DFT results

## K3NaP2O7 (C2221, No. 20)
r²SCAN results
mean atomic volume: 16 Å³/atom

## Rb6MoP4 (P63mc, No. 186)
r²SCAN+rVV10 results
electron effective mass m*: 2.10 m_0

## CdZnSn2Sb4 (I-4, No. 82)
r²SCAN+rVV10 results
bulk modulus: 47 GPa

## CuNi2(SeO3)2Cl2 (C2/m, No. 12)
r²SCAN+U+rVV10 results
mean atomic volume: 14 Å³/atom